Calculated properties

[DD-RSH-CAM] MgZnSe2 [No. 115], Ti on the Zn site, ordered phase of the alloy: distance from the Ti atom to its nearest neighbour, Se (charge +2) = 2.39 Å, displacement of the Ti atom from the lattice site (charge +2) = 0.01 Å, distance from the Ti atom to its nearest neighbour, Se (charge 0) = 2.59 Å, displacement of the Ti atom from the lattice site (charge 0) = 0.00 Å